Calculated properties

r²SCAN + SOC predicts that BaMg2FeH8 (barium magnesium iron hydride) in P-3m1 has an Eg (r2SCAN+SOC) of 1.92 eV.
r²SCAN + SOC predicts that Ba3Mg2Cu2Sb4 in P-3m1 has an Eg (r2SCAN+SOC) of 0.28 eV.
r²SCAN + SOC predicts that La6O8Se in R-3 has an Eg (r2SCAN+SOC) of 3.65 eV.
r²SCAN + SOC gives HfS2I2 in C2/m an Eg (r2SCAN+SOC) of 1.66 eV.
r²SCAN + SOC predicts that CsTl2PaBr8 (cesium thallium protactinium bromide) in P2/m has an Eg (r2SCAN+SOC) of 1.03 eV.
r²SCAN + SOC predicts that Zn2GaV3O11 in P-1 has an Eg (r2SCAN+SOC) of 2.88 eV.
r²SCAN + SOC gives KNa2NpO5 (potassium sodium neptunium oxide) in Immm an Eg (r2SCAN+SOC) of 1.00 eV.
r²SCAN + SOC gives Mg2Ga2S5 in P-3m1 an Eg (r2SCAN+SOC) of 1.80 eV.
r²SCAN + SOC predicts that C15H10AgN5O4 in P2_1 has an Eg (r2SCAN+SOC) of 2.61 eV.
r²SCAN + SOC predicts that Ba2LaNbO6 (barium lanthanum niobium oxide) in I4/m has an Eg (r2SCAN+SOC) of 3.57 eV.
r²SCAN + SOC gives Ba2Zr7O16 in R-3 an Eg (r2SCAN+SOC) of 4.35 eV.
r²SCAN + SOC gives GaAgAt4 in I-4 an Eg (r2SCAN+SOC) of 0.99 eV.
r²SCAN + SOC predicts that SnCl2F2 (tin(IV) dichloride difluoride) in P-1 has an Eg (r2SCAN+SOC) of 3.11 eV.
r²SCAN + SOC gives KAgBe2F6 (potassium silver beryllium fluoride) in C2/c an Eg (r2SCAN+SOC) of 3.48 eV.
r²SCAN + SOC gives BiLiGe2O6 in C2/c an Eg (r2SCAN+SOC) of 2.97 eV.
r²SCAN + SOC gives C7H7ClN2O3 in C2/c an Eg (r2SCAN+SOC) of 2.10 eV.
r²SCAN + SOC predicts that Ba2ZnSbN in P21/m has an Eg (r2SCAN+SOC) of 0.62 eV.
r²SCAN + SOC predicts that HgCd2Se3 (mercury cadmium selenide) in Cc has an Eg (r2SCAN+SOC) of 0.37 eV.
r²SCAN + SOC predicts that Cs2BeF4 in Pnma has an Eg (r2SCAN+SOC) of 7.86 eV.
r²SCAN + SOC predicts that Bi2Rb3Cl6F3 in P-3m1 has an Eg (r2SCAN+SOC) of 2.73 eV.
r²SCAN + SOC gives Ba2CN2F2 in P-3m1 an Eg (r2SCAN+SOC) of 3.83 eV.
r²SCAN + SOC predicts that CdKGeP2 in P-1 has an Eg (r2SCAN+SOC) of 1.27 eV.
r²SCAN + SOC predicts that Cs4H2IBr in P2/m has an Eg (r2SCAN+SOC) of 3.33 eV.
r²SCAN + SOC gives C30H28S2 in P-1 an Eg (r2SCAN+SOC) of 2.21 eV.
r²SCAN + SOC predicts that Na2Mg5P4O16 in P-1 has an Eg (r2SCAN+SOC) of 5.90 eV.
r²SCAN + SOC predicts that C6H6N4O8 in P-1 has an Eg (r2SCAN+SOC) of 3.30 eV.
r²SCAN + SOC predicts that Ba5Ga4Se10 (barium gallium selenide) in Fmm2 has an Eg (r2SCAN+SOC) of 2.32 eV.
r²SCAN + SOC predicts that Ba2Zn7F18 (barium zinc fluoride) in P-1 has an Eg (r2SCAN+SOC) of 4.97 eV.
r²SCAN + SOC gives AgSr2O2Cl in R-3m an Eg (r2SCAN+SOC) of 3.24 eV.
r²SCAN + SOC gives CaMgF4 (calcium magnesium fluoride) in P4/nbm an Eg (r2SCAN+SOC) of 7.92 eV.
r²SCAN + SOC predicts that C8H10Br3Cu2NO2 in P-1 has an Eg (r2SCAN+SOC) of 0.23 eV.
r²SCAN + SOC gives Rb3TlCl6 (rubidium thallium chloride) in P2_1/c an Eg (r2SCAN+SOC) of 2.79 eV.